gaseous Rh(PMe3), name: (trimethylphosphine)rhodium / binary-encounter-Bethe (BEB) theory on Hartree-Fock orbitals with an ωB97M-V threshold (remark: not checked against measurements; Hartree-Fock's electronic state may differ from DFT's) / total electron ionization cross section at 8 eV 0.537 Å² / total electron ionization cross section at 10 eV 1.21 Å² / total electron ionization cross section at 12 eV 2.14 Å² / total electron ionization cross section at 15 eV 3.94 Å² / total electron ionization cross section at 20 eV 7.71 Å² / total electron ionization cross section at 30 eV 13.0 Å²